Calculated properties

A fluorine-for-oxygen substitution in pyrite-type iridium dioxide (1 in every 16 substituted) was studied in HSE06, where its density of states within about 0.4 eV of the Fermi energy equals 0.470 states/eV per atom. Within PBEsol+D3(BJ), Ga7PSb6 in P1 is found to have a calculated energy gap between occupied and unoccupied states of 0.027 eV. A neutral vacant lead site (site 1 of 4) in Pb4Cd3S5Te2 in P1 (28-atom host supercell) was studied in r2SCAN, where its calculated max. energy gap near E_F equals 1.050 eV and its calculated energy gap between occupied and unoccupied states equals 0.000 eV. TiMoAlN in P-3m1 was studied in HISS, where its density of states within about 0.4 eV of the Fermi energy equals 0.441 states/eV per atom. MgSc2CSb in P4/mmm was studied in r2SCAN, where its density of states within about 0.4 eV of the Fermi energy equals 0.436 states/eV per atom. Within HSE06, a slab model of the (001) surface of Rh4Pd (roughly 14 Å in thickness, a {110} face of the cubic parent, outermost rhodium substituted with iridium) is found to have a calculated E_gap of 0.0 eV. A sheet of Zr2TiMoSe8 in C2/m (2 layers) was studied in HSE06, where its calculated E_gap equals 0.0 eV. Cs2PbBr4(1 0 0) in C2/m (12.5 Å thin film) was studied in PET-OMAD-S (machine-learned potential), where its surface energy γ equals 0.1 J/m^2. Within HSE06, the (11-20) surface of ZnIn4P4S in R3m (6.2 Å film) is found to have a calculated minimum vertical band gap of 1.406 eV. Al3TeSe3 in Pm was studied in r2SCAN+D3(BJ) (remark: doubtful: it includes the strain energy of another functional's geometry), where its enthalpy of formation equals -0.7 eV atom⁻¹. Within HSE06, Ca2LaIn9 in P4/mmm is found to have a density of states within about 0.4 eV of the Fermi energy of 0.429 states/eV per atom. ordered In0.5Ga0.5P0.5Sb0.5(1 0 0) in Pmm2 (10.5 Å thin film) was studied in HSE06, where its valence band maximum below the vacuum level equals 4.8 eV. An antimony-for-tellurium substitution in Zn3S2Te in P3m1 (1 in every 4 substituted) was studied in r2SCAN+D4 (remark: doubtful: the moment doesn't fit the electron count, so bands are partly filled on this k-mesh), where its total spin magnetic moment of the cell equals 0.556 Bohr magnetons and its largest local magnetic moment (spin contribution) equals 0.132 Bohr magnetons. Within PBEsol+DMFT, a gold-for-silicon substitution in Fe5Si3 in P63/mcm (1 in every 12 substituted) is found to have a largest lasting magnetic moment of any d shell in the paramagnetic regime of 2.022 Bohr magnetons and a max. d-shell μ_inst of 2.442 Bohr magnetons. Fe5PtPdNi3 in Amm2 was studied in BLYP (remark: doubtful: it includes the strain energy of another functional's geometry), where its enthalpy of formation equals 0.0 eV atom⁻¹. Within MACE-MPA-0 (machine-learned potential), a neutral vacant sulfur site (next to 2 Sn and 1 W) in a sheet of TaW2SnS8 (36-atom simulation cell, with respect to the elemental phases) is found to have an E_form of 0.7 eV. Mg4Ag3Ge in R-3m was studied in PBEsol, where its lowest zone-center optical phonon frequency (negative if imaginary) equals 60.95 cm⁻¹. An iridium-for-tantalum substitution (site 1 of 2) in YLuTa2O8 in C2 (1 in every 4 substituted) was studied in mBJ, where its total spin magnetic moment of the cell equals 2 Bohr magnetons and its largest local magnetic moment (spin contribution) equals 1.201 Bohr magnetons. RbTbCdTe3 in Cmcm was studied in r2SCAN0 (remark: not the ground state; doubtful: the step to a band edge, which was taken from another method's bands, may not hold here), where its calculated max. energy gap near E_F equals 3.054 eV and its calculated energy gap between occupied and unoccupied states equals 3.054 eV. Mg2PbS3(11-20) in P-3m1 (7.6 Å thin film) was studied in HISS, where its calculated E_gap equals 2.7 eV. Within optB88-vdW, the (001) surface of IrGe4 in Ccce (11.4 Å film) (remark: doubtful: it includes the strain energy of another functional's geometry) is found to have a surface energy γ of 1.2 J/m^2. Within HSE06, ordered Ge0.25Si0.75(1 0 0) in P-4m2 (5.8 Å thick hydrogen-passivated film) is found to have a calculated E_gap of 2.1 eV. Within PBEsol, MnGaSi(1 0 1) in I4/mmm (8.7 Å thin film) is found to have an electron work function of 4.4 eV. Within HSE06, the (11-20) surface of ScIn3GaN5 in R3m (6.9 Å film) is found to have an electron affinity (EA) of 3.6 eV.